DFT results

* adsorbate-free TiN(100), ordered monolayer of the alkyne C10H18 (R-C≡CH → RCC* + ½ H2, R = octyl), 3.2 molecules per square nanometre, with 2 in the computational cell: rev-vdW-DF2 number of gauche bonds in the tails 0 per cell, mean number of bonds to the surface 1 per molecule, mean bond length from the molecule's C to the surface's Ti 2.08 Å
* Cu(100) (clean surface), ordered monolayer of the thiol C10H5F17S (R-SH → RS* + ½ H2, R = 1H,1H,2H,2H-perfluorodecyl), 2.25 molecules per square nanometre, with 1 in the computational cell: rev-vdW-DF2 (remark: without the metal adatoms that real thiolates bind) number of gauche bonds in the tails 0 per cell, mean number of bonds to the surface 4 per molecule, mean bond length from the molecule's S to the surface's Cu 2.32 Å
* Co(0001) (clean surface), ordered monolayer of the phosphonic acid C11H23O3P (R-PO(OH)2 → RPO3H* + ½ H2, R = undec-10-enyl), 3.81 molecules per square nanometre, with 1 in the computational cell: rev-vdW-DF2 number of gauche bonds in the tails 0 per cell, mean number of bonds to the surface 3 per molecule, mean bond length from the molecule's O to the surface's Co 2.12 Å
* bare (0001) surface of α-Al2O3, ordered monolayer of the carboxylic acid C5H10O2 (R-COOH → RCOO* + H*, R = butyl, H* on a surface anion), 5.11 molecules per square nanometre, with 1 in the computational cell: rev-vdW-DF2 number of gauche bonds in the tails 0 per cell, mean number of bonds to the surface 1 per molecule, bond length from the molecule's O to the surface's Al 1.78 Å
* W(110) (clean surface), ordered monolayer of the phosphonic acid C10H6F17O3P (R-PO(OH)2 → RPO3* + H2, R = 1H,1H,2H,2H-perfluorodecyl), 2.36 molecules per square nanometre, with 1 in the computational cell: rev-vdW-DF2 number of gauche bonds in the tails 0 per cell, mean number of bonds to the surface 3 per molecule, mean bond length from the molecule's O to the surface's W 2.07 Å
* clean monoclinic HfO2(-111), ordered monolayer of the carboxylic acid C9H18O2 (R-COOH → RCOO* + H*, R = octyl, H* on a surface anion), 4.58 molecules per square nanometre, with 2 in the computational cell: rev-vdW-DF2 number of gauche bonds in the tails 0 per cell, mean number of bonds to the surface 1.5 per molecule, mean bond length from the molecule's O to the surface's Hf 2.18 Å
* Ru(0001) (clean surface), ordered monolayer of the phosphonic acid C8H19O3P (R-PO(OH)2 → RPO3H* + ½ H2, R = octyl), 3.97 molecules per square nanometre, with 1 in the computational cell: rev-vdW-DF2 number of gauche bonds in the tails 0 per cell, mean number of bonds to the surface 3 per molecule, mean bond length from the molecule's O to the surface's Ru 2.26 Å
* Si(111):H (1 H per topmost Si), ordered monolayer of the alkene C14H28 (Si-H* + R-CH=CH2 → Si-CH2CH2R*, R = dodecyl), 5.21 molecules per square nanometre, with 2 in the computational cell: rev-vdW-DF2 number of gauche bonds in the tails 0 per cell, mean number of bonds to the surface 1 per molecule, mean bond length from the molecule's C to the surface's Si 1.93 Å
* clean monoclinic WO3(001), ordered monolayer of the thiol C18H38S (R-SH → RS* + H*, R = octadecyl, H* on a surface anion), 1.84 molecules per square nanometre, with 1 in the computational cell: rev-vdW-DF2 (remark: protons moved, so the layer isn't quite the equation's product) number of gauche bonds in the tails 0 per cell, mean number of bonds to the surface 1 per molecule, bond length from the molecule's S to the surface's W 2.82 Å
* Au(111) (clean surface), ordered monolayer of the phosphonic acid C12H27O3P (R-PO(OH)2 → RPO3* + H2, R = dodecyl), 3.43 molecules per square nanometre, with 1 in the computational cell: rev-vdW-DF2 (remark: without the herringbone reconstruction) number of gauche bonds in the tails 0 per cell, mean number of bonds to the surface 3 per molecule, mean bond length from the molecule's O to the surface's Au 2.17 Å